DFT results

Compound & Symmetry & System & Functional & Remark & Result \\
\hline
clean AlN(10-10) & - & O atom (in C2H5O; bonded to C, and to Al of the surface) of reacted EtOH (split into C2H5O (on Al) and H (on N)), areal coverage of 1.08 per square nanometer & PBEsol ΔSCF on r2SCAN+rVV10 geometries & not checked against measurements; other products may be lower & core-level O 1s binding-energy shift (relative to O bonded to H and C in gaseous EtOH) -3.13 eV \\
hydroxylated α-Al2O3(0001), with 15.3 bridging OH per nm² & - & O atom (in C2H6AlO3; bonded to O and Al; accepting an H bond from O) of the adsorbed product of the step O-AlMe2* + O3 → O-AlMe(OOOMe)* (earlier: AlMe3 monomer binds at O-H and loses Me as CH4), coverage 0.73 per nm² & PBEsol ΔSCF on r2SCAN+rVV10 geometries & not checked against measurements; the product may have lower forms & O 1s core-electron binding energy shift (ΔCEBE) relative to O bound to O in an isolated O3 molecule -5.79 eV \\
rutile TiO2 & P42/mnm & Zn on Ti's site, charge -2, atom: O with 2 Ti at 1.87 to 1.88 Å and 1 Zn at 2.07 Å, 2.1 Å from the defect & r2SCAN ΔSCF & such values missed their lab check & O 1s binding energy shift with respect to the pristine bulk -0.17 eV; O 1s initial-state CLS vs. defect-free bulk -0.18 eV; core-hole screening component of the oxygen 1s XPS chemical shift vs. the defect-free crystal 0.01 eV \\
a-InGaZnO (In:Ga:Zn = 1:1:2) & - & O atom (neighbours Ga at 1.92 Å (which has 4 O), Zn at 1.99 Å (4 O), Zn at 2.06 Å (4 O), In at 2.28 Å (6 O); 2.36 Å from the defect) at an O vacancy holding one H (charge +1; as H on metal; the missing O was bonded to 2 Ga and 1 Zn; nearest metals Ga at 1.7 Å, Ga at 1.9 Å, Zn at 2.0 Å, In at 3.2 Å and Zn at 3.4 Å) & HSE06 ΔSCF on r2SCAN geometries & not checked against measurements; a learned potential made the glass; without the cell's charged background, about 0.2 eV higher per unit of positive charge & core-electron binding energy shift ΔCEBE of O 1s from the O mean in the defect-free film 0.39 eV \\
amorphous Al2O3/amorphous In3GaZn2O8 heterostructure & - & O atom (bonded to 1 Ga at 1.84 Å, 1 Zn at 2.01 Å and 2 In at 2.24 to 2.30 Å; 4.9 Å into the amorphous In3GaZn2O8 from the interface) in a stack & r2SCAN ΔSCF on HSE06 geometries & atoms' shifts narrowly missed their lab check; one small model of the interface & O 1s BE shift (reference: mean peak position inside the amorphous In3GaZn2O8 film) 0.51 eV \\
SiO2 on the polar planes of SiC (4H polytype) & - & O atom (bonded to 2 Si at 1.60 to 1.64 Å with an angle of 143°; 3.0 Å from the defect's centre; 1.7 Å into the amorphous SiO2 from the interface at the C face (000-1) of 4H-SiC) at interstitial H (charge +1; at the interface at the C face (000-1) of 4H-SiC) in a stack & PBEsol ΔSCF on HSE06 geometries & atoms' shifts narrowly missed their lab check; one small model of the interface & O 1s core-level shift with respect to the mean binding energy in the interior of a-SiO2 without the defect 0.40 eV; initial-state component of the O 1s binding-energy shift, referenced to the average peak position inside the pristine a-SiO2 1.00 eV; O 1s final-state shift, referenced to the mean peak position in the interior of the pristine amorphous SiO2 -0.60 eV \\
amorphous ternary oxide containing indium and gallium in a mole ratio of 2 to 1 & - & O atom (neighbours In at 2.08 Å (which has 5 O), In at 2.15 Å (5 O), In at 2.15 Å (5 O), In at 2.42 Å (6 O)), pristine structure from quench run 1 & r2SCAN ΔSCF & not checked against measurements; a learned potential made the glass & core-electron binding energy shift ΔCEBE of O 1s from the O mean in the defect-free film -0.22 eV \\
low quartz (O2Si) & - & complex formed by a H interstitial defect and Al substituting for Si, charge 0, atom: O with 1 H at 0.98 Å, 1 Si at 1.69 Å and 1 Al at 1.89 Å, 1.0 Å from the defect & PBEsol ΔSCF on r2SCAN geometries & such values missed their lab check & O 1s binding energy shift with respect to the pristine bulk 1.94 eV \\
amorphous ternary oxide containing gallium and zinc in a mole ratio of 2 to 1 & - & O atom (of a hydroxyl; neighbours Ga at 1.98 Å (which has 4 O), Zn at 2.04 Å (4 O), Zn at 2.05 Å (4 O); H at 0.974 Å; 0.97 Å from the defect) at an O vacancy holding two H (charge +2; as one H on metal and a hydroxyl; the missing O was bonded to 3 Ga; nearest metals Ga at 1.6 Å, Ga at 2.0 Å, Ga at 2.3 Å, Zn at 3.1 Å and Ga at 3.2 Å) & HSE06 ΔSCF on r2SCAN geometries & a learned potential made the glass; without the cell's charged background, about 0.2 eV higher per unit of positive charge & core-electron binding energy shift ΔCEBE of O 1s from the O mean in the defect-free film 2.05 eV \\
SiO2/Si0.75Ge0.25(001) strained to Si & - & O atom (bonded to 1 Si at 1.53 Å; 0.0 Å from the defect's centre; 5.4 Å into the amorphous SiO2 from the interface) at an O dangling bond (backed by one Si) (charge -1; 5.5 Å into the amorphous SiO2 from the interface) in a stack & PBEsol ΔSCF on HSE06 geometries & atoms' shifts narrowly missed their lab check; one small model of the interface; the alloy is an ordered stand-in & XPS binding-energy shift of O 1s from the same atom's defect-free value -4.96 eV; O 1s core-level shift in the initial-state approximation, with respect to the same atom in the absence of the defect -4.05 eV; final-state (screening) contribution to the O 1s binding energy shift relative to the same atom in the defect-free structure -0.91 eV \\
Ir(111)-(2×2)-O (θ = 1/4, fcc sites) & - & O atom (bonded to 3 Ir of the surface) of reacted N2O (split into N2 (on Ir) and O (on Ir)), areal coverage of 0.98 per square nanometer & PBEsol ΔSCF on r2SCAN+rVV10 geometries & not checked against measurements; other products may be lower & chemical shift of the oxygen 1s binding energy relative to oxygen bonded to nitrogen in N2O vapour, corrected by adding the work function of the adsorbate-free surface -5.89 eV \\
a-InGaZnO (In:Ga:Zn = 3:1:2) & - & O atom (neighbours Ga at 1.90 Å (which has 5 O), In at 2.04 Å (5 O), In at 2.20 Å (6 O)), pristine structure from quench run 2 & r2SCAN ΔSCF & not checked against measurements; a learned potential made the glass & core-electron binding energy shift ΔCEBE of O 1s from the O mean in the defect-free film -0.19 eV \\
amorphous HfO2/amorphous Al2O3 heterostructure & - & O atom (bonded to 1 Al at 1.75 Å and 2 Hf at 2.08 to 2.13 Å; 2.1 Å from the defect's centre; 0.6 Å into the amorphous Al2O3 from the interface) at an O vacancy (charge +2; 1.9 Å into the amorphous Al2O3 from the interface) in a stack & HSE06 ΔSCF & atoms' shifts narrowly missed their lab check; one small model of the interface; includes a wider rearrangement of the stack; the band offset between the layers probably has the wrong sign & O 1s core-level shift with respect to the mean binding energy in the interior of a-HfO2 without the defect 0.77 eV \\
amorphous SiO2/amorphous InGaZnO4 heterostructure & - & O atom (bonded to 1 H at 0.98 Å, 1 Ga at 1.86 Å and 1 In at 2.10 Å; bonded to the added H; 1.3 Å into the amorphous InGaZnO4 from the interface) at an O vacancy with added 2 H (charge +4; 0.8 Å into the amorphous SiO2 from the interface) in a stack & r2SCAN ΔSCF on HSE06 geometries & atoms' shifts narrowly missed their lab check; one small model of the interface; includes a wider rearrangement of the stack; the passivant doesn't stay bonded at the defect & XPS binding-energy shift of O 1s from the same atom's defect-free value 2.73 eV \\
amorphous In-Zn oxide (In:Zn = 1:5) & - & O atom (neighbours Zn at 1.98 Å (which has 4 O), Zn at 2.02 Å (4 O), In at 2.18 Å (6 O), In at 2.23 Å (6 O); 3.78 Å from the defect) at an O vacancy holding one H (charge +1; as H on metal; the missing O was bonded to 4 Zn; nearest metals Zn at 1.9 Å, Zn at 2.0 Å, Zn at 2.0 Å, Zn at 2.8 Å and Zn at 3.1 Å) & HSE06 ΔSCF on r2SCAN geometries & not checked against measurements; a learned potential made the glass; without the cell's charged background, about 0.2 eV higher per unit of positive charge & core-electron binding energy shift ΔCEBE of O 1s from the O mean in the defect-free film -0.09 eV \\
clean hexagonal La2O3(0001) & - & surface O atom (bonded to 6 La; 2.0 Å below the adsorbate-free surface's top heavy atom) beside the adsorbed product of the step MoO2Cl2 → MoO2Cl* + Cl*, areal coverage of 0.83 per square nanometer & PBEsol ΔSCF on r2SCAN+rVV10 geometries & its lab check passed, but had no case like this; the substrate's O line converged slowly; the product may have lower forms; a little less sure, as it converged slowly & O 1s binding energy shift relative to the substrate peak -0.39 eV \\
Al2O3/InAs(001) stack (In-terminated substrate) & - & O atom (bonded to 1 Al at 1.76 Å and 2 In at 2.10 to 2.23 Å; 0.1 Å into the amorphous Al2O3 from the interface) in a stack & r2SCAN ΔSCF on HSE06 geometries & atoms' shifts narrowly missed their lab check; one small model of the interface & O 1s BE shift (reference: mean peak position inside the amorphous Al2O3 film) -0.94 eV \\
amorphous HfO2/amorphous SiO2 heterostructure & - & O atom (bonded to 2 Si at 1.63 to 1.64 Å with an angle of 132°; 6.9 Å from the defect's centre; 6.0 Å into the amorphous SiO2 from the interface) at interstitial H (charge -1; 3.0 Å into the amorphous SiO2 from the interface) in a stack & PBEsol ΔSCF on HSE06 geometries & atoms' shifts narrowly missed their lab check; one small model of the interface; includes a wider rearrangement of the stack & XPS binding-energy shift of O 1s from the same atom's defect-free value -0.03 eV; O 1s core-level shift in the initial-state approximation, with respect to the same atom in the absence of the defect -0.02 eV; final-state (screening) contribution to the O 1s binding energy shift relative to the same atom in the defect-free structure -0.01 eV \\
amorphous ternary oxide containing indium and gallium in a mole ratio of 3 to 1 & - & O atom (neighbours In at 2.05 Å (which has 4 O), In at 2.11 Å (6 O), In at 2.13 Å (4 O); 2.97 Å from the defect) at an O vacancy holding one H (charge -1; as H on metal; the missing O was bonded to 2 In and 1 Ga; nearest metals In at 2.0 Å, In at 2.0 Å, In at 3.4 Å, In at 3.4 Å and In at 3.5 Å) & r2SCAN ΔSCF & not checked against measurements; a learned potential made the glass; metals trap two of the electrons, and in HSE06 such forms are almost never as stable as charge +1; without the cell's charged background, about 0.2 eV higher per unit of positive charge & core-electron binding energy shift ΔCEBE of O 1s from the O mean in the defect-free film -0.68 eV \\
baddeleyite-type HfO2 & - & Pd substituting for Hf, charge -2, atom: O with 3 Hf at 2.03 to 2.15 Å, 3.1 Å from the defect & r2SCAN ΔSCF & such values missed their lab check & O 1s XPS chemical shift vs. the equivalent site in the defect-free crystal -1.21 eV; O 1s core-level binding energy shift relative to the average over O sites in the perfect crystal -0.96 eV; initial-state component of the oxygen 1s XPS chemical shift, referenced to the same crystallographic site in the defect-free host -1.15 eV; ΔE_B(O 1s) due to final-state effects (vs. the same site in the pristine host) -0.06 eV \\
amorphous Al2O3/amorphous SiO2 heterostructure & - & O atom (bonded to 1 H at 0.98 Å and 2 Al at 1.76 to 1.92 Å; bonded to the added H; 5.6 Å into the amorphous Al2O3 from the interface) at interstitial H (charge +1; 5.1 Å into the amorphous Al2O3 from the interface) in a stack & HSE06 ΔSCF & atoms' shifts narrowly missed their lab check; one small model of the interface; includes a wider rearrangement of the stack & O 1s core-level shift with respect to the mean binding energy in the interior of a-Al2O3 without the defect 1.40 eV \\
TiN(001)/a-HfO2/TiN(001) stack with 5.2 extra O atoms per nm² & - & O atom (bonded to 4 Hf at 2.19 to 2.32 Å; 3.4 Å from the defect's centre; 4.9 Å into the amorphous HfO2 from the electrode's outer plane) at N on O's site (2.1 Å into the amorphous HfO2 from the electrode's outer plane) in a stack & PBEsol ΔSCF on r2SCAN geometries & atoms' shifts narrowly missed their lab check; one small model of the interface; the stack has a lower, rebuilt form; the shift's zero is unsure by a few tenths of an eV & ΔE_B(O 1s) relative to the mean E_B 3 to 5.5 Å from the metal in amorphous HfO2 without the defect 0.04 eV; initial-state binding-energy shift ΔE_init of O 1s w.r.t. the site average in pristine a-HfO2 at a distance of 3 to 5.5 Å from the metal 0.10 eV; O 1s final-state shift relative to the mean line of defect-free amorphous HfO2 between 3 and 5.5 Å from the metal -0.06 eV \\
reduced-density amorphous InGaZnO4 (ρ = 5.53 g cm⁻³) & - & O atom (of a hydroxyl; neighbours Zn at 1.87 Å (which has 4 O), Zn at 1.93 Å (4 O); H at 0.989 Å; 0.99 Å from the defect) at interstitial H (charge +1; as a hydroxyl; nearest metals Zn at 2.4 Å, Zn at 2.5 Å, Zn at 2.7 Å, In at 3.1 Å and Ga at 3.4 Å) & r2SCAN ΔSCF & a learned potential made the glass; includes a lasting rearrangement of the glass; without the cell's charged background, about 0.2 eV higher per unit of positive charge & core-electron binding energy shift ΔCEBE of O 1s from the O mean in the defect-free film 0.62 eV \\
amorphous In-Ga-Zn oxide (In:Ga:Zn = 5:1:3) & - & random atom, defect-free & LAK ΔSCF on r2SCAN geometries & not checked against measurements; a learned potential made the glass & O 1s core-level binding energy shift relative to the O average in the defect-free film, averaged over the 3 sites bonded to 2 In and 1 Ga 0.06 eV; mean O 1s binding energy of the 3 sites bound to 2 In, 1 Ga and 1 Zn minus that of all O atoms in the defect-free film 0.30 eV; O 1s core-level binding energy shift relative to the O average in the defect-free film, averaged over the 3 sites bonded to 2 In and 1 Zn -0.63 eV; O 1s core-level binding energy shift relative to the O average in the defect-free film, averaged over the 7 sites bonded to 2 In and 2 Zn 0.11 eV; avg. ΔBE(O 1s) (4 sites bonded to 3 In, vs. mean O BE of the defect-free film) -0.48 eV; O 1s core-level binding energy shift relative to the O average in the defect-free film, averaged over the 5 sites bonded to 3 In and 1 Zn -0.03 eV \\
Cl-covered Si(100)-p(2×1) with all dimers doubly occupied (one Cl per dimer Si) & - & O atom (in C2HF3O2; bonded to H and C) of reacted CF3COOH (inserted into a surface Si-Si bond), areal coverage of 0.85 per square nanometer & r2SCAN ΔSCF on r2SCAN+rVV10 geometries & not checked against measurements; other products may be lower & change in oxygen 1s binding energy from that of oxygen bonded to hydrogen and carbon in CF3COOH vapor -2.64 eV; initial-state part of the O 1s shift (relative to O bonded to H and C in gaseous CF3COOH) -0.26 eV; final-state (screening) part of the O 1s shift (relative to O bonded to H and C in gaseous CF3COOH) -2.38 eV \\
monoclinic HfO2(001) film with Ti3AlC(001) top and bottom electrodes & - & O atom (bonded to 3 Hf at 2.06 to 2.11 Å; 4.9 Å into the monoclinic HfO2(001) from the electrode's outer plane) in a stack & r2SCAN ΔSCF & atoms' shifts narrowly missed their lab check; one small model of the interface; the stack's own moments are left out; the shift's zero is unsure by a few tenths of an eV & oxygen 1s binding energy minus its average over the monoclinic HfO2(001) region 3 to 5.5 Å away from the metal 0.01 eV \\
clean RuAl(110) & - & O atom (bonded to C, and to 2 Al and Ru of the surface) of intact adsorbed acetone, areal coverage of 1.00 per square nanometer & RPBE ΔSCF on r2SCAN+rVV10 geometries & not checked against measurements & core-level O 1s binding-energy shift (relative to O bonded to C in gaseous acetone, after adding the adsorbate-free surface's work function) -1.42 eV \\
TiSi2(001) (Strukturbericht C54, clean surface) & - & O atom (bonded to C, and to Ti of the surface) of intact adsorbed acetylacetone (enol), areal coverage of 0.64 per square nanometer & RPBE ΔSCF on r2SCAN+rVV10 geometries & not checked against measurements; the thin slab distorts; the surface is metastable, as it has a lower form & core-level O 1s binding-energy shift (relative to O bonded to C in gaseous Hacac, after adding the adsorbate-free surface's work function) -2.08 eV \\
bare β-Si3N4(0001) & - & O atom (bonded to C, and to Si of the surface) of intact adsorbed acetic acid, coverage 0.67 per nm² & PBEsol ΔSCF on r2SCAN+rVV10 geometries & not checked against measurements; the surface is metastable, as it has a lower form; at best metastable, as a reacted form is lower & O 1s binding energy shift relative to O bonded to C in gas-phase AcOH -0.81 eV \\
amorphous In-Ga-Zn oxide (In:Ga:Zn = 4:1:1) & - & O atom (neighbours Ga at 1.82 Å (which has 4 O), Zn at 1.85 Å (4 O), In at 2.22 Å (4 O); 3.37 Å from the defect) at an O vacancy (charge 0; the missing O was bonded to 3 In and 1 Ga; nearest metals Ga at 1.5 Å, In at 1.8 Å, In at 2.3 Å, In at 2.8 Å and In at 3.8 Å) & r2SCAN ΔSCF & not checked against measurements; a learned potential made the glass & core-electron binding energy shift ΔCEBE of O 1s from the O mean in the defect-free film 0.15 eV \\
bixbyite In2O3 & - & complex formed by a F interstitial defect and Ga substituting for In, charge -1, on the In site with 6 O at 2.18 Å, atom: O with 1 Ga at 1.92 Å, 3 In at 2.18 to 2.37 Å and 1 F at 2.47 Å, 1.9 Å from the defect & HSE06 ΔSCF on r2SCAN geometries & such values missed their lab check & O 1s binding energy shift with respect to the pristine bulk -0.79 eV \\
SiO2 on Si(001) under 1.5% biaxial tension & - & O atom (bonded to 2 Si at 1.63 to 1.68 Å with an angle of 121°; 3.3 Å from the defect's centre; 0.5 Å into the Si from the interface) at a Si dangling bond (backed by three Si, a model of the Pb1 centre) (charge 0; spin moment 1 μB; 1.1 Å into the Si from the interface) in a stack & HSE06 ΔSCF & atoms' shifts narrowly missed their lab check; one small model of the interface; the mean of any spin-split line; includes this model's interface dipole & O 1s core-level shift with respect to the mean binding energy in the interior of a-SiO2 without the defect -1.57 eV \\